Within r2SCAN+U, LiWO3 (C2/m) is found to have a volume of 11.3 Å3/atom.